DFT results

amorphous InGaZnO4 of low density (5.53 g/cm³), Zn atom (with a share of the trapped electrons; neighbours O at 1.97, 2.17 and 2.19 Å; nearest metal Zn at 2.43 Å; 3.58 Å from the defect) at interstitial H (charge -1; as a hydroxyl; nearest metals Zn at 2.6 Å, In at 2.8 Å, Ga at 2.9 Å, Ga at 2.9 Å and In at 3.1 Å); LAK on r2SCAN geometries (remark: such values missed their lab check; a learned potential made the glass; it may ionize in a larger cell; metals trap two of the electrons, and in HSE06 such forms are almost never as stable as charge +1); zinc-67 quadrupolar coupling C_Q -28.0 MHz; EFG asymmetry parameter η 0.22
gas-phase reaction BCl2(NH2) → BCl(NH2) + Cl; a collision-limit estimate on ωB97M(2)//PBE0-D3(BJ) (remark: not checked against measurements); log10 of the upper limit to the high-pressure-limit rate constant (s⁻¹) at 200 °C -38.6; log10 of the upper limit to the high-pressure-limit rate constant (s⁻¹) at 300 °C -28.8; log10 of the upper limit to the high-pressure-limit rate constant (s⁻¹) at 400 °C -22.0